Calculated properties

* TiIrGe in P-62c, Pb substituting for Ge, 1 in 12: PBEsol (remark: doubtful: the average over energy may be far from the value at the Fermi level itself, and can even change the other way) density of states within about 0.4 eV of the Fermi level 0.455 states/eV per atom
* linzhiite (iron disilicide), rhodium substitutional on silicon, substituted fraction x = 1/16: r²SCAN density of states within about 0.4 eV of the Fermi level 0.322 states/eV per atom